Simulation summary

Na3Y2InO6 in C2/m, monoclinic by r²SCAN shifted to the HSE06 gap → n(0) 1.82, high-frequency dielectric constant 3.33, refractive index at a wavelength of 589 nm 1.86, optical anisotropy Δn in the long-wavelength limit 0.083, birefringence Δn at 589 nm 0.090, Abbe value 36
orthorhombic germanium(II) selenide by r²SCAN+rVV10 → 4s-projected electron count per Ge site in the occupied bands 1.8, mean energy of the filled germanium 4s states measured from the valence band edge -6.93 eV, 4p-projected electron count per Ge site in the occupied bands 2.0, 4p-projected electron count per Se site in the occupied bands 4.3, mean energy of the filled selenium 4p states measured from the valence band edge -3.16 eV
CuZnP2O7 in P-1, triclinic by r2SCAN → average volume per atom 11 A^3/atom
RbAsF4 in P21 by r2SCAN → EFG tensor eigenvalue Vzz for Rb 1.66 ×10²¹ V/m², asymmetry parameter of the electric field gradient at Rb 0.79, modulus of the rubidium nuclear quadrupole coupling e²Qq/h 5.35 MHz, highest nuclear quadrupole resonance frequency of rubidium 2.94 MHz, EFG tensor eigenvalue Vzz for As -23.5 ×10²¹ V/m², asymmetry parameter of the electric field gradient at As 0.24
FrAsSe3 in P2_1, monoclinic by r²SCAN+rVV10 → average volume per atom 34 A^3/atom
La2GeBr2 in R-3m, rhombohedral by r²SCAN+rVV10 → E_f -1.7 eV/atom
CaCoIrGe2 in I-4m2, tetragonal by r2SCAN → resistivity–mean free path product along the worst axis 23.5 ×10⁻¹⁶ Ω m²
TiW3B4 in Pmm2, orthorhombic by r2SCAN → reflectance at a wavelength of 450 nm 50 %, reflectance at a wavelength of 550 nm 52 %, reflectance at a wavelength of 633 nm 53 %, reflectance at a wavelength of 650 nm 54 %
Rb2AcScS4 in P2/m, monoclinic by r²SCAN+rVV10 → formation energy relative to the convex hull 70 meV per atom, energy of cohesion 4.79 eV/atom, mass density 4.18 g cm⁻³, ΔEf with SOC -2.034 eV/atom
Zr2PTe in R3m, rhombohedral by r2SCAN → 5p-projected electron count per Te site in the occupied bands 4.4, centroid of the occupied Te 5p PDOS (EF = 0) -4.40 eV
FePd2Au3 in P-1 by r2SCAN → log-log slope of magnetic moment versus volume 0.17, incompressibility K 163 GPa
PtInGe in R-3m, rhombohedral by r2SCAN → E_f -0.4 eV/atom
Zr(NH3)F4 in P-1, triclinic by r²SCAN+rVV10 → 24 component of the elastic stiffness tensor in Voigt notation 3.1 GPa, 25 component of the elastic stiffness tensor in Voigt notation -4.3 GPa, 26 component of the elastic stiffness tensor in Voigt notation -13.9 GPa, 34 component of the elastic stiffness tensor in Voigt notation -2.6 GPa, 35 component of the elastic stiffness tensor in Voigt notation -4.2 GPa, 36 component of the elastic stiffness tensor in Voigt notation 5.0 GPa
Ba2ZnBi2 in Ibam, orthorhombic by r²SCAN+rVV10 → hole effective mass along b 0.35 m_e, hole effective mass along the a axis 0.52 m_e, hole effective mass along c 0.72 m_e
Ba3Cu2P4 in C2/m, monoclinic by r2SCAN → mean Bader basin volume V_Bader of Ba 26.2 Å³, mean Bader basin volume V_Bader of Cu 16.8 Å³, mean Bader basin volume V_Bader of P 23.9 Å³
Ti2SeS3 in Pm, monoclinic by r²SCAN+rVV10 → bulk elastic modulus 40 GPa
KFeHfS3 in P2_1/m, monoclinic by r2SCAN → EFG tensor eigenvalue Vzz for K -1.29 ×10²¹ V/m², asymmetry parameter of the electric field gradient at K 0.37, modulus of the potassium nuclear quadrupole coupling e²Qq/h 1.88 MHz, highest nuclear quadrupole resonance frequency of potassium 0.962 MHz, EFG tensor eigenvalue Vzz for Fe -8.56 ×10²¹ V/m², asymmetry parameter of the electric field gradient at Fe 0.26
C4H10NO5P in P-1, triclinic by r²SCAN+rVV10 → conduction-band effective mass 14.00 m_e
CeAgOTe in P4/nmm, tetragonal by r2SCAN → magnetic moment 0.0 μB per atom
RuCu2Zn5 in I4/mmm, tetragonal, 99Ru Mössbauer spectrum by r2SCAN → Ru Mössbauer isomer shift with respect to ruthenium metal -0.66 mm/s, electric quadrupole interaction parameter eQV_zz for ruthenium 0.08 mm/s, EFG tensor eigenvalue Vzz for Ru 1.09 ×10²¹ V/m², asymmetry parameter of the electric field gradient at Ru 0.00
Ca5Sn2Sb6 in Pbam, orthorhombic by r²SCAN+rVV10 → EFG tensor eigenvalue Vzz for Sn -1.04 ×10²¹ V/m², asymmetry parameter of the electric field gradient at Sn 0.76
Ti2PdN in Cmcm by r2SCAN → real part of the dielectric function at 633 nm 0.13, optical dielectric constant (imaginary part, 633 nm) 21
TaNb3V4O20 in Pm, monoclinic by r²SCAN shifted to the HSE06 gap → RI at 589 nm (vibration direction 16° from a) 2.19, refractive index (589 nm, 16° from c) 2.20, index of refraction for b-polarized light (589 nm) 2.21
Zr3Ni4As4 in Pm, monoclinic by r2SCAN → 4p-projected electron count per As site in the occupied bands 3.8, centroid of the occupied As 4p PDOS (EF = 0) -4.38 eV